Computed values

perovskite SrTiO3 with 6 La for Sr and 6 Al for Ti in 8 formula units, one quasi-random cell, stress-free, space group Ama2 by r²SCAN+rVV10 (remark: not checked against measurements) → mean bond length of Sr 2.705 Å, shortest bond of Sr 2.570 Å, effective coordination number of Sr 11.3, largest displacement of Sr from its ideal site 0.07 Å, mean bond length of La 2.644 Å, shortest bond of La 2.493 Å
[MoO3(OH)]- (solvent: water), tetrahedral geometry, singlet state by ωB97M-V/SMD//B3LYP-D4 with no outer waters → lowest Wiberg bond order from Mo to oxo 1.48, highest Wiberg bond order from Mo to oxo 1.50, Wiberg bond order from Mo to hydroxide 0.71
H/Si(100)-(2×1) (1 ML, one H per dimer atom), In atom (bonded to H and 3 Cl) of intact adsorbed InCl3, adsorption density 0.85 nm⁻² by HSE06 ΔSCF on r²SCAN+rVV10 geometries (remark: not checked against measurements; at best metastable, as a reacted form is lower; less sure, as electrons probably drifted into a level that the hole pulls down) → core-level In 3d5/2 binding-energy shift (relative to In bonded to 3 Cl in gaseous InCl3) -2.72 eV
reaction of SiH2Cl2 with SiH4 to form SiH3SiHCl2 and H2 in the gas phase by ωB97X-D3(BJ) → activation entropy at 298 K and 1 bar (from separated reactants, singlet path) -133.1 J/(mol K), zero-point contribution to the activation enthalpy (from separated reactants, singlet path) 1.0 kJ/mol
indium zinc oxide (amorphous, 2 In per 1 Zn), In atom (neighbours O at 2.11, 2.12, 2.16, 2.19, 2.19 and 2.32 Å; nearest metal Zn at 2.97 Å; 3.42 Å from the defect) at interstitial H (charge 0; as H on metal; nearest metals Zn at 1.7 Å, In at 2.1 Å, Zn at 3.0 Å, Zn at 3.3 Å and In at 3.4 Å) by HSE06 on r²SCAN geometries (remark: a learned potential made the glass; the structure isn't a minimum in HSE06; this form is never the stable one in HSE06) → net s spin on the atom (in its PAW sphere) -0.001 electrons, net p spin on the atom (in its PAW sphere) -0.001 electrons, net d spin on the atom (in its PAW sphere) 0.000 electrons
monoclinic (P21/c) HfO2, clamped to the polar phase's (011) plane at -2% biaxial strain, in its own lowest orientation by r²SCAN+rVV10 → effective coordination number of Hf 6.5, mean bond length of Hf 2.127 Å, effective coordination number of O 3.3, mean bond length of O 2.130 Å
wurtzite zinc oxide, zinc-site aluminum, charge +1, atom: O with 1 Al at 1.79 Å and 3 Zn at 2.05 to 2.06 Å, 1.8 Å from the defect by HSE06 ΔSCF on r²SCAN geometries (remark: such values missed their lab check) → core-level O 1s binding-energy shift (relative to the perfect crystal) 1.06 eV
bixbyite indium oxide, complex formed by a hydrogen interstitial defect and a vacant oxygen site, total magnetic moment 1 μB for q = +2 and 0 μB for q = +1, metastable configuration at q = +1 by HISS (remark: one charge is never the lowest (negative U); the pair isn't bound at some charges; this method missed its lab check) → transition level above valence band (+2/+1) 3.09 eV, transition level below conduction band (+2/+1) 0.46 eV
the aqueous cleavage of the Si-Si bond of SiH2(SiH3)-SiH3 (a cluster model of silicon) by acid hydrolysis with H3O⁺, 3 further explicit waters, etchant at 1 mol/L, direct path with no adduct by ωB97M-V/SMD//B3LYP-D4 (remark: this method missed its lab check; probably too high, as the hydronium must stay beside the bond) → Gibbs energy barrier at 25 °C (largest rise from the reactants or any minimum reached first) 178.2 kJ/mol, log10 of the Eyring rate per bond in s⁻¹ (25 °C, 1 mol/L of etchant) -18.4, log10 of the second-order Eyring rate constant per bond in L mol⁻¹ s⁻¹ (25 °C, dilute limit) -18.4
nickel monosilicide (No. 62), nickel-site indium by r2SCAN (remark: not checked against measurements) → formation energy relative to that of In's most stable site (extreme Ni-rich limit, where a native defect costs no energy) 4.05 eV, formation energy relative to that of In's most stable site (extreme Si-rich limit, where a native defect costs no energy) 0.00 eV, formation energy relative to that of In's most stable site (chemical potentials midway between their two extremes) 1.94 eV
InGaZnO4 (P2/m), Li on Zn's site next to Sn on In's site, with its cations ordered, in its lowest form at each charge by HSE06 (remark: the pair may not be bound; the supercell may bias an open shell's anisotropy; a charge isn't stable at this strain; not checked against measurements) → transition level above the valence band top at -2% biaxial strain in the (001) plane (+1/0) 0.269 eV
gas-phase oxidative addition IrCp(CO) + Si2H6 → Ir(SiH3)2Cp(CO) by r²SCAN-D4//ωB97X-D3(BJ) (remark: the same calculation in ωB97M-V missed its lab check on transition metals' reaction enthalpies; strong spin-orbit coupling is left out) → reaction enthalpy at 298 K -335.6 kJ/mol
reaction CH* → C* + H* on Si-terminated C49-TiSi2(021) (axes a < c < b) by RPBE//rev-vdW-DF2 (remark: not checked against measurements) → reaction energy (each species adsorbed separately) 0.30 eV
IrAl (No. 221), S bound to the Al vacancy, 6 Ir and 2 Al around the S atom, energy to form the vacancy counted, S2 gas as the S source, removed Al placed in a pure Al reservoir by r2SCAN (remark: not checked against measurements; the real crystal is probably full of vacancies, unlike this ideal one) → solution energy (without zero-point energy) 4.41 eV, solution energy (with zero-point energy) 4.43 eV
wz-AlN:Sr,Si with 8.33% Sr and 8.33% Si as percentages of all cation sites, relaxed lattice parameters and positions (zero stress), one Al40Sr4Si4N48 SQS, no configurational averaging by r²SCAN+rVV10 (remark: this method missed its lab check) → optical permittivity perpendicular to c 4.46, optical permittivity along c 4.61
polar orthorhombic (Pca21) Hf0.5Zr0.5O2 with Ca on 3.12% of the cation sites and compensating vacancies on 1.56% of the O sites, (001) film at +2% biaxial strain, one quasi-random Zr16Hf15CaO63 cell, uniform polarization reversal with the polar and spacer layers swapping roles by r²SCAN+rVV10 → volume per cation site (at the transition state) 34.82 Å³, computed band gap (at the transition state) 4.01 eV
Si–O bond cleavage in Si(OSiH3)2F-OSiH3 (a cluster model of SiO2) by OH⁻ in aqueous solution, 3 additional explicit H₂O, etchant at 1 mol L⁻¹, associative reaction path by B3LYP-D4/C-PCM (remark: this method missed its lab check) → Gibbs energy rise at 25 °C (between the two points that set ωB97M-V's barrier) 39.4 kJ/mol
Co(C5H5)2 as a crystalline solid, molecular crystal, sp. gr. P21/c, Z(primitive) = 2, assumed isotypic with the Fe analogue by r²SCAN+rVV10//rev-vdW-DF2 (remark: the same calculation in rev-vdW-DF2 missed its lab check on differences between like compounds; melting and decomposition are ignored; the crystal's vibrations may need more k-points) → log10 of the vapor pressure in Pa (0 °C) -1.1, log10 of the vapor pressure in Pa (25 °C) 0.2, log10 of the vapor pressure in Pa (50 °C) 1.3, log10 of the vapor pressure in Pa (100 °C) 3.1, sublimation temperature at a vapor pressure of 1 Torr 344 K
amorphous Ta2O5 with 4.7 OH per 100 Å² of surface, reaction O-H* + MoO2Cl2 → O-MoO2Cl* + HCl, surface cell area 1.27 nm² by ωB97M-V//r²SCAN+rVV10 (remark: r2SCAN+rVV10 missed its lab check on barriers; a higher saddle may lie on the way; a lower path may exist; a proton moves first, over the path's highest saddle; includes a surface proton's move; one patch of a glass that a learned potential made; other bonds change too; the slab has a lower form) → activation barrier (from the adsorbed state) 0.50 eV
gaseous (CF3)2CO, name: hexafluoroacetone by binary-encounter-Bethe (BEB) theory on Hartree-Fock orbitals with an ωB97M-V threshold → peak total electron-impact ionization cross section 10.4 Å²
H⁺ dissociation from aqueous [Ge(C3H2O4)(OH)3(H2O)]⁻ to form [Ge(C3H2O4)(OH)4]²⁻, ligand, in any protonation state: malonate by PBE0-D3(BJ)/SMD//B3LYP-D4 with no outer waters and a literature proton hydration energy (remark: the same calculation in ωB97M-V/SMD missed its lab check; the method's mean absolute error on like measurements is 4.1 log units) → pKa at 25 °C 6.2
formation of CH3C(O)CHC(CH2)O* and H* from acac* on the Ru(10-15) slab, acac: acetylacetonate by optB88-vdW//rev-vdW-DF2 (remark: the same calculation in rev-vdW-DF2 missed its lab check) → activation barrier from the adsorbed reactant 0.57 eV
β-gallium oxide, copper interstitial defect, charge state +1 by HSE06 → distance from Cu to O (the 2 nearest O) 1.80 Å, stretching force constant between Cu and O (the 2 nearest O) 17.7 eV/Å², distance from Cu to Ga (the 2 nearest Ga) 2.44 Å, stretching force constant between Cu and Ga (the 2 nearest Ga) 4.0 eV/Å²
surface reaction cyclo[CH2CH2CHCHCH](ads) → CpH(ads) + H(ads) on Ir(211) by optB88-vdW//rev-vdW-DF2 (remark: the same calculation in rev-vdW-DF2 missed its lab check) → activation barrier from the adsorbed reactant 0.24 eV
the aqueous oxidation of the Si-Ge bond of Si(GeH3)F2-GeH3 (a cluster model of SiGe) by HO2⁻, 3 further explicit waters, etchant at 1 mol/L, multistep oxidation by ωB97M-V/SMD//B3LYP-D4 (remark: this method missed its lab check; another path, with a much lower barrier, may be taken instead; ωB97M-V's barriers for Ge and SiGe are far above those from measured etch rates) → gas-phase electronic part of the Gibbs energy barrier at 25 °C 30.6 kJ/mol, continuum solvation part of the Gibbs energy barrier at 25 °C 1.9 kJ/mol, zero-point part of the Gibbs energy barrier at 25 °C -5.3 kJ/mol, thermal enthalpy part of the Gibbs energy barrier at 25 °C -0.2 kJ/mol, entropic (-TΔS) part of the Gibbs energy barrier at 25 °C 1.1 kJ/mol
Cl-adsorbed GaAs(110) (θ = 17.7 Cl/nm², initially adsorbate-free surface), 1.35 nm² supercell by r²SCAN+rVV10 (remark: a rebuilt layer, which a real surface needn't reach; from a provisional projection) → mean Cl-Ga ICOHP (added Cl bonded to 1 Ga) -6.63 eV, mean Cl-Ga bond order ICOBI (added Cl bonded to 1 Ga) 0.88
In-Ga-Zn oxide (amorphous, 4:2:3 metal atomic ratio), O atom (bonded to 2 In and 2 Ga; to 1 In and 2 Ga without the defect; 3.97 Å from the defect) at an O vacancy (charge +2; the missing O was bonded to 1 In, 2 Ga and 1 Zn; nearest metals In at 2.2 Å, Ga at 2.2 Å, Ga at 2.4 Å, Zn at 3.1 Å and Ga at 3.2 Å) by LAK on r²SCAN geometries (remark: such values missed their lab check; a learned potential made the glass; the structure isn't a minimum in HSE06) → quadrupole coupling C_Q of ¹⁷O 3.56 MHz
bare copper(111), reaction Ru(EtCp)2 → C14H17Ru* + H* (by C-H scission; Ru(EtCp)2 = bis(ethylcyclopentadienyl)ruthenium) at a full inhibitor layer of methanethiol (bound by MeSH → CH3S* + ½ H2; 6.1 per nm²), less one molecule per cell,, surface cell area 1.48 nm² by r²SCAN+rVV10 (remark: not checked against measurements; an unconfirmed saddle; the inhibitors move aside, over an unknown barrier) → transition-state energy (relative to the separated reactants) 0.87 eV, activation barrier (from the adsorbed state) 1.78 eV, shift of the transition-state energy by the inhibitor (inhibited less uninhibited surface, each at its best site) 0.92 eV
gas-phase dissociative electron attachment e⁻ + WCpH2 → WH2⁻ + Cp by CCSD(T)//ωB97X-D3(BJ) (remark: not checked against measurements; a ground state's spin is unsure) → thermochemical threshold energy at 0 K 3.49 eV
an isolated pair of neutral K and Ag atoms, lowest electronic state found, relative to the separate atoms by scalar-relativistic LDA (remark: not checked against measurements) → interaction energy (0.25 Å apart) 9315.2 eV, interaction energy (0.3 Å apart) 6214.9 eV, interaction energy (0.35 Å apart) 4217.7 eV, interaction energy (0.4 Å apart) 2945.2 eV, interaction energy (0.45 Å apart) 2126.4 eV, interaction energy (0.5 Å apart) 1575.6 eV
β-silicon nitride, interstitial nitrogen, total spin moment of 0 μB in the +1 charge state and 1 μB in the 0 charge state by HSE06 (remark: such values missed their lab check) → relaxation energy (charge +1, from the geometry of charge 0) 1.01 eV, Huang Rhys factor (charge +1, from the geometry of charge 0) 13, effective phonon energy (charge +1, along the +1/0 configuration coordinate) 72 meV, relaxation energy (charge 0, from the geometry of charge +1) 1.12 eV, Huang Rhys factor (charge 0, from the geometry of charge +1) 13, effective phonon energy (charge 0, along the +1/0 configuration coordinate) 77 meV
4H-silicon carbide, iridium interstitial defect, total spin moment of 1 μB in the 0 charge state and 0 μB in the -1 charge state by r2SCAN (remark: from an extrapolated curve; such barriers missed their lab check, and real ones can be far lower) → classical capture barrier from the configuration-coordinate curves (hole capture at charge -1) 1.30 eV